Computed values

We ran DFT-PBEsol on the (111) surface plane of Li3As (lithium arsenide) in Pm-3m, no. 221 (9.1 Å film) and found that its surface energy is 0.53 J/m². When the neutral Si vacancy (next to 4 Ge, 1 Si and 5 W) in W3Ge2Si4 in Fmm2, no. 42 (27-atom cell, from the pure elements) is calculated with DFT (LDA) (remark: doubtful: it includes the strain energy of another functional's geometry), the formation energy is 2.25 eV. When alpha-niobium subcarbide(100) in Pnma, no. 62 (10.9 Å film) is calculated with DFT-PBE, the density of states within about 0.2 eV of the Fermi level is 0.693 states/eV per atom. We ran DFT-PBE on Si3C in R3m and found that its density of states within about 0.2 eV of the Fermi level is 0.186 states/eV per atom and its mean Fermi velocity is 6.433 10⁵ m/s. When TaRu2Al(110) in P4/mmm, no. 123 (6.5 Å film) is calculated with DFT-PBEsol, the surface energy is 2.72 J/m². We ran PET-OMat-S (machine-learned potential) on Mn5Pt3Ni4 in Pm (remark: not the ground state) and found that its elastic Debye temperature is 352.6 K. We ran DFT (LDA) on a neutral native N interstitial in YAl2In2N5 in R3m, no. 160 (40-atom cell, from the pure elements) and found that its formation energy is 1.32 eV. We ran PBE+D3 on Bi at the Se position (site 3 of 4) in ordered In0.75Ga0.25Se in P3m1, no. 156 (1 in 16) (remark: doubtful: the moment doesn't fit the electron count, so bands are partly filled on this k-mesh) and found that its theoretical gap between filled and empty levels is 0.000 eV. We ran PET-OMat-S (machine-learned potential) on PtSTe(11-20) in P3m1, no. 156 (7.7 Å film) and found that its surface energy is 0.82 J/m². We ran MACE-MPA-0 (machine-learned potential) on ZrOTe in P213 and found that its volume is 17.8 Å³ per atom. We ran DFT-r2SCAN on WSnTe4 in Imma, no. 74 and found that its lattice constant a is 7.389 Å, its lattice constant b is 8.808 Å, its lattice constant c is 12.03 Å, its density is 6.897 g/cm³, its mean distance to the nearest neighbour is 2.769 Å and its shortest distance between two atoms is 2.708 Å. When zinc-blende mercuric selenide(110) (13.1 Å film) is calculated with WC, the electron affinity is 4.89 eV.